{"formula": "[Mn(C2H7NO)2(H2O)2]²⁺(aq)", "case": "octahedral, sextet, ligand bound by 2 alcohol OH and 2 amine N, protonated at coordinated alcohol O ×2; ligand, in any protonation state: ethanolamine", "xc": "B3LYP-D4/C-PCM with 12 explicit outer waters", "average distance from manganese to the coordinated amino nitrogen [Å]": 2.240, "mean interatomic distance from Mn to the ligand's alcoholic OH [Å]": 2.277, "average Mn–OH₂ bond length [Å]": 2.220, "nHB donated to outer-shell waters": 7, "number of hydrogen bonds accepted from outer-sphere water molecules": 2}